When a freestanding Hf0.5Zr0.5O2 membrane with (100) faces and 6 cation layers, derived from the polar oIII polymorph (Pca2_1) (polar axis c, Hf and Zr in alternate planes, 1×2 cell, bare, doped with 1 Ta for Hf and 1 N for O per 51 Å² cell, dopants in the middle layers) is calculated with PBEsol on r2SCAN+rVV10 geometries (remark: not checked against measurements; the doped film is only metastable), the incorporation energy of Ta from monoclinic TaON, with monoclinic HfO2 as by-product is 0.542 eV per Ta.
When a free-standing (100) film of 6 cation layers cut from polar orthorhombic (Pca21) ZrO2 (polar axis c, 1×2 cell, bare, doped with 1 Ta for Zr and 1 N for O per 51 Å² cell, dopants in the middle layers) is calculated with r2SCAN on r2SCAN+rVV10 geometries (remark: not checked against measurements; the doped film is only metastable), the incorporation energy of Ta from monoclinic TaON, with monoclinic ZrO2 as by-product is 0.483 eV per Ta and the abs. change in face-to-face E_vac offset (doped vs. undoped) is 0.03 eV.